Computed values

rev-vdW-DF2//r²SCAN+rVV10 predicts that TiI4 adsorbed on a full inhibitor layer of butanethiol (bound by BuSH → C4H9S* + ½ H2; 5.6 per nm²) on pristine TiN(100) (1.78 nm² cell) (remark: not checked against measurements; its electronic state is in doubt; the reference layer relaxed to a lower form) has an energy change on adsorption of the intact molecule (negative if bound) of -0.40 eV. optB88-vdW//r²SCAN+rVV10 gives the reaction Ru(EtCp)2 → Ru(EtCp)* + EtCp* (Ru(EtCp)2 = bis(ethylcyclopentadienyl)ruthenium) at a full inhibitor layer of imidazole (bound by imidazole → C3H3N2* + ½ H2; 6.1 per nm²), less one molecule per cell, on clean (111) facet of Cu (1.48 nm² cell) (remark: not checked against measurements; a surface atom is drawn up, over an unknown barrier; from a constrained structure, not a true saddle; its electronic state is in doubt) a transition-state level, with the zero of energy at the separated reactants of 3.37 eV and an activation barrier from the adsorbed state of 4.24 eV. optB88-vdW//r²SCAN+rVV10 predicts that the reaction Ru(tmm)(CO)3 → Ru(tmm)(CO)2* + CO (Ru(tmm)(CO)3 = tricarbonyl(trimethylenemethane)ruthenium) at a full inhibitor layer of (dimethylamino)trimethylsilane (bound by SiMe3(NMe2) → SiMe3(NMe2)*; 0.9 per nm²) on F-terminated amorphous Al2O3 (7.2 F nm⁻²) (1.11 nm² cell) (remark: not checked against measurements; one patch of a glass that a learned potential made; the slab has a lower form) has a transition-state level, with the zero of energy at the separated reactants of 0.66 eV, an activation barrier from the adsorbed state of 1.75 eV, a change in transition-state energy due to the inhibitor (inhibited − uninhibited, most favorable site on each) of 0.29 eV, a ΔE_rxn (separated reactants → adsorbed products) of 0.57 eV and a ΔE, separated reactants → separated products of 0.83 eV. transition-state theory on rev-vdW-DF2//r²SCAN+rVV10 gives dicarbonyl(cyclopentadienyl)cobalt adsorbed on a full inhibitor layer of acetylacetone (enol) (bound by Hacac → C5H7O2* + ½ H2; 2.7 per nm²) on clean (0001) facet of Co (1.47 nm² cell, gas at 10 Pa) (remark: not checked against measurements; with estimated vibrations) a log₁₀ of the equilibrium fractional surface coverage of the undissociated molecule at 250 °C, reactions excluded of -9.5. transition-state theory on rev-vdW-DF2//r²SCAN+rVV10 predicts that MoCl5 adsorbed on a full inhibitor layer of bis(dimethylamino)dimethylsilane (bound by SiMe2(NMe2)2 + H* → SiC4H12N* + C2H7N; 2.0 per nm²) on amorphous MoO3 with 4.1 OH per nm² (a model of molybdenum's native oxide) (1.46 nm² cell) (remark: not checked against measurements; a structure isn't fully relaxed; one patch of a glass that a learned potential made; with estimated vibrations) has a log10 of the rate coefficient for molecular desorption in s⁻¹ at 250 °C of 12.1. r²SCAN+rVV10 predicts that the reaction [C4H8O]H* + MoCl5 → [C4H8O]MoCl4* + HCl at a full inhibitor layer of butanal (bound by butanal + H* → C4H9O*; 3.0 per nm²), less one molecule per cell, on hydroxylated m-ZrO2(-111), bridging OH coverage 4.5 nm⁻² (1.33 nm² cell) (remark: other bonds change too) has a reacting H-Cl distance at the transition state of 1.93 angstrom, a reacting Mo-O distance at the transition state of 1.88 angstrom, a reacting O-H distance at the transition state of 1.03 angstrom and a reacting Mo-Cl distance at the transition state of 4.03 angstrom. transition-state theory on optB88-vdW//r²SCAN+rVV10 gives the reaction MoO2Cl2 → MoOCl2* + O* at a full inhibitor layer of hexanethiol (bound by HexSH → C6H13S* + ½ H2; 5.9 per nm²), less one molecule per cell, on clean (110) facet of Mo (1.54 nm² cell, gas at 10 Pa) (remark: not checked against measurements; from a constrained structure, not a true saddle; the inhibitors move aside, over an unknown barrier; the reference layer relaxed to a lower form; the top may be a constrained point on the way into the layer; with estimated vibrations) a log10 of the reverse rate constant in s⁻¹ at 400 °C of -11.4 and a log10 of the reaction probability per impingement at T = 400 °C of -3.0. transition-state theory on rev-vdW-DF2//r²SCAN+rVV10 gives HfCl4 adsorbed on a full inhibitor layer of pinacolborane (bound by HBpin + H* → BC6H12O2* + H2; 1.7 per nm²) on amorphous Si3N4 with 4.3 NH2 and 4.3 NH per nm² (1.16 nm² cell) (remark: not checked against measurements; one patch of a glass that a learned potential made; the slab has a lower form; with estimated vibrations) an activation energy of non-dissociative desorption at 250 °C (Arrhenius) of 1.33 eV, a log10 of the rate coefficient for molecular desorption in s⁻¹ at 150 °C of 2.5, a log10 of the rate coefficient for molecular desorption in s⁻¹ at 250 °C of 5.5 and a log10 of the rate coefficient for molecular desorption in s⁻¹ at 350 °C of 7.6. RPBE//r²SCAN+rVV10 gives isopropoxodimethylaluminium adsorbed on OH-terminated disordered RuO2 layer on Ru(0001) at 3.8 OH/nm², modelling native ruthenium oxide (1.57 nm² cell) (remark: not checked against measurements; a lower, reacted state exists; its electronic state is in doubt; one patch of a glass that a learned potential made; the adsorbed molecule has a nearly broken bond; the reference surface relaxed to a lower form) an energy change on adsorption of the intact molecule (negative if bound) of -0.68 eV. transition-state theory on ωB97M-V//r²SCAN+rVV10 gives the reaction O-H* + SiCl4 → O-SiCl3* + HCl on a-HfO2 with a surface OH coverage of 6.7 per nm² (1.19 nm² cell, gas at 10 Pa) (remark: r2SCAN+rVV10 missed its lab check on sticking probabilities; a lower path may exist; an adduct forms first, over the path's highest saddle; one patch of a glass that a learned potential made; the saddle may be that of another motion) a log10 of the site-normalized net reaction rate in s⁻¹ at 150 °C, with competing channels neglected of 1.9, a log10 of the site-normalized net reaction rate in s⁻¹ at 250 °C, with competing channels neglected of 1.6, a log10 of the site-normalized net reaction rate in s⁻¹ at 350 °C, with competing channels neglected of 1.5 and a log10 of the site-normalized net reaction rate in s⁻¹ at 450 °C, with competing channels neglected of 1.4. ωB97M-V//r²SCAN+rVV10 with a CCSD(T) cluster correction predicts that the reaction Si-H* + Si3H8 → Si-SiH3* + SiH3(SiH3) on H–Si(110) (every top-layer Si singly H-terminated) (1.25 nm² cell) (remark: r2SCAN+rVV10 missed its lab check on barriers) has a transition-state level, with the zero of energy at the separated reactants of 2.40 eV. transition-state theory on rev-vdW-DF2//r²SCAN+rVV10 predicts that MoCl5 adsorbed on a full inhibitor layer of octylphosphonic acid (bound by OctPO3H2 → PC8H18O3* + ½ H2; 5.4 per nm²), less one molecule per cell, on clean (110) facet of W (1.48 nm² cell) (remark: not checked against measurements; the adsorbed precursor is ionized, so this holds only at about one per cell; the reference layer relaxed to a lower form; with estimated vibrations) has an activation energy of non-dissociative desorption at 400 °C (Arrhenius) of 1.20 eV, a log10 of the rate coefficient for molecular desorption in s⁻¹ at 250 °C of 5.2, a log10 of the rate coefficient for molecular desorption in s⁻¹ at 400 °C of 7.8 and a log10 of the rate coefficient for molecular desorption in s⁻¹ at 550 °C of 9.5. r²SCAN+rVV10 predicts that the reaction Hf(NMe2)4 → C8H23HfN4* + H* (by C-H scission; Hf(NMe2)4 = tetrakis(dimethylamido)hafnium) at a full inhibitor layer of phenol (bound by phenol → C6H5O* + ½ H2; 2.5 per nm²), less one molecule per cell, on bare Ru(0001) (1.57 nm² cell) (remark: not checked against measurements) has a ΔE_rxn (separated reactants → adsorbed products) of -1.47 eV. transition-state theory on r²SCAN+rVV10 (no better than guessing on published processes) predicts that the initial uptake of bis(cyclopentadienyl)ruthenium with no inhibitor on bare Ru(0001) versus α-cristobalite SiO2(101) with 4.9 Si-H per nm² (precursor at 10 Pa) (remark: this method missed its lab check on sticking probabilities; first steps on ideal surfaces, not a film's selectivity; this approach missed its lab check on selectivity; uptake on Ru(0001) may be too high) has a log10 of the uptake rate on Ru(0001) over that on H-terminated cristobalite (150 °C) of 28.4, a log10 of the uptake rate on Ru(0001) over that on H-terminated cristobalite (250 °C) of 22.9 and a log10 of the uptake rate on Ru(0001) over that on H-terminated cristobalite (350 °C) of 19.3. transition-state theory on rev-vdW-DF2//r²SCAN+rVV10 gives the reaction MoO2Cl2 → MoO2Cl* + Cl* at a full inhibitor layer of bis(dimethylamino)dimethylsilane (bound by SiMe2(NMe2)2 → SiC4H12N* + C2H6N*; 1.3 per nm²) on uncovered cubic TaN(100) in a distorted form (1.54 nm² cell, gas at 10 Pa) (remark: not checked against measurements; from a constrained structure, not a true saddle; its electronic state is in doubt; the ideal slab's distortion is peculiar to this cell; with estimated vibrations) a log10 of the site-normalized net reaction rate in s⁻¹ at 250 °C, with competing channels neglected of 4.2, a log10 of the site-normalized net reaction rate in s⁻¹ at 400 °C, with competing channels neglected of 4.2 and a log10 of the site-normalized net reaction rate in s⁻¹ at 550 °C, with competing channels neglected of 4.1. transition-state theory on HSE06-D3(BJ)//r²SCAN+rVV10 predicts that the reaction O-[C5H10F3Si]* + Ru(EtCp)2 → O-Ru(EtCp)* + [C5H10F3Si]EtCp (Ru(EtCp)2 = bis(ethylcyclopentadienyl)ruthenium) at a full inhibitor layer of (dimethylamino)dimethyl(3,3,3-trifluoropropyl)silane (bound by SiMe2(C2H4CF3)(NMe2) + H* → SiC5H10F3* + C2H7N; 2.1 per nm²), less one molecule per cell, on a-SiO2 with a surface OH coverage of 4.1 per nm² (1.45 nm² cell, gas at 10 Pa) (remark: not checked against measurements; a higher saddle may lie on the way; an unconfirmed saddle; one patch of a glass that a learned potential made; the slab has a lower form; with estimated vibrations) has a log10 k_fwd (k_fwd in s⁻¹, adsorbed reactant) at 250 °C of -28.8.